Calculated properties

| Crystal | System | Theory | Remark | Result |
|---|---|---|---|---|
| O(2×2)/Ru(0001) surface with hcp-site O at 1/4 ML coverage | C atom (in C6H5S; bonded to 2 C and S, and to Ru of the surface) of reacted PhSH (split into C6H5S (on O and Ru) and H (on Ru)), coverage 0.99 per nm² | r²SCAN on r²SCAN+rVV10 geometries | other products may be lower | C Bader charge (ground state) -0.19 e; Bader charge of C with the core hole (hole charge included) -1.15 e; gain in QTAIM electron population of the adsorbate due to the core hole (exaggerates the charge transfer) 0.92 |
| amorphous SiO2 surface with OH at an areal density of 4.1 nm⁻² | C atom (in C3H9OSi; bonded to 3 H and Si; one of 2 alike) of the adsorbed product of the step O-H* + SiMe3(OMe) → O-SiMe2(OMe)* + CH4, coverage 0.69 per nm² | r²SCAN on r²SCAN+rVV10 geometries | one small patch, and a learned potential made the glass; the surface is metastable, as it has a lower form; the product may have lower forms | C Bader charge (ground state) -0.78 e; Bader charge of C with the core hole (hole charge included) -1.41 e; gain in QTAIM electron population of the adsorbate due to the core hole (exaggerates the charge transfer) 0.08; difference between the highest and lowest initial-state C 1s shifts of like atoms 0.08 eV |